Calculated properties

[r2SCAN+rVV10] perovskite SrZrO3 with 1 In for Zr and 1 Ta for Zr in 8 formula units, lowest arrangement found, stress-free, space group P-1 (remark: not checked against measurements): average bond length at the Sr sites = 2.672 Å, shortest Sr bond length = 2.476 Å, CN_eff(Sr) = 7.9, largest Sr displacement magnitude u_max from ideal positions = 0.22 Å, average bond length at the Zr sites = 2.094 Å, shortest Zr bond length = 2.056 Å